| formula | case | functional | remark | (+5/+3) charge transition level above the VBM of In0.5Ga0.5As [eV] | (+4/+3) charge transition level above the VBM of In0.5Ga0.5As [eV] | (+3/+1) charge transition level above the VBM of In0.5Ga0.5As [eV] | (+2/+1) charge transition level above the VBM of In0.5Ga0.5As [eV] |
|---|---|---|---|---|---|---|---|
| an As vacancy with added 2 H near the interface of Al2O3 on As-terminated In0.5Ga0.5As(001) | 1.1 Å into the In0.5Ga0.5As from interface 1, the upper As-terminated (001) face of In0.5Ga0.5As against Al2O3 | HSE06 | one site in one model; one charge is only metastable; the passivant doesn't stay bonded at the defect; its depth differs with its charge; this method missed its lab check | -0.42 | -1.04 | -0.42 | -1.24 |